transition state of the gas-phase oxidative addition Rh(acac)(cod) + SiH4 → RhH(SiH3)(acac)(cod), singlet path; acac: acetylacetonate, cod: 1,5-cyclooctadiene
functional: ωB97X-D3(BJ)
breaking silicon–hydrogen bond distance: 1.55 Å
Mayer bond order (MBO) of the Si–H bond being broken: 0.68
bond-forming Rh···Si distance: 2.64 Å
Mayer's bond order for the nascent rhodium-silicon bond: 0.38
bond-forming Rh···H distance: 1.83 Å
Mayer's bond order for the nascent rhodium-hydrogen bond: 0.27

second transition state in the aqueous cleavage of the Si-H bond of Si(GeH3)2F-H (a cluster model of SiGe) by OH⁻, 3 further explicit waters, etchant at 1 mol/L, associative path; at this point: Si-H breaks and 2 H transfers
functional: B3LYP-D4/C-PCM
Si–H distance to the leaving group: 2.052 Å
abs(ν_imag): 905 cm⁻¹